DFT results

Task: estimate the PBEsol result for silicon disulfide (SiS$_2$) (P6$_3$22, hexagonal).
Answer: effective mass of electrons 0.40 mₑ

Task: estimate the LDA result for PbTi$_2$SiO$_6$ (Fm$\bar{3}$m, cubic) (at a pressure of 8 GPa) (remark: doubtful).
Answer: effective mass of electrons 0.59 mₑ

Task: estimate the r²SCAN result for Na$_2$TaNbO$_6$ (R3, rhombohedral).
Answer: effective mass of electrons 0.76 mₑ

Q: What does r²SCAN give for BeHgS3SeZn2 (Cm)?
A: The effective mass of electrons is 0.18 mₑ.

Task: estimate the vdW-DF2 result for KPH (P1) (-1.5% uniaxial strain along [100]).
Answer: effective mass of electrons 0.47 mₑ

Task: estimate the r²SCAN result for defect chalcopyrite cadmium aluminum selenide (I$\bar{4}$, tetragonal).
Answer: effective mass of electrons 0.21 mₑ

Q: What does PBEsol give for CsGaTe$_2$ (Ama2, orthorhombic) (sheared by +0.75% between the [100] and [001] axes)?
A: The effective mass of electrons is 0.66 mₑ.

Q: What does HSE06 give for aluminum tetraoxycarbide (Al$_4$CO$_4$) (Cmc2$_1$, orthorhombic) (biaxially strained by +2% in the (001) plane)?
A: The effective mass of electrons is 0.38 mₑ.

Task: estimate the PBEsol result for K$_2$TeBr$_4$I$_2$ (C2/m, monoclinic) (under biaxial strain of -3% in the (010) plane, other dimensions fixed).
Answer: effective mass of electrons 0.44 mₑ

Q: What does TM give for RbLiWO4 (P63)?
A: The effective mass of electrons is 0.62 mₑ.

Q: What does MS-PBEl give for Cs$_2$LiYI$_6$ (Fm$\bar{3}$m, cubic) (ε = +2% along [110], all other strain components zero) (remark: doubtful)?
A: The effective mass of electrons is 1.33 mₑ.

Q: What does PBEsol give for Al5Sb3Te3 (Pmm2)?
A: The effective mass of electrons is 0.20 mₑ.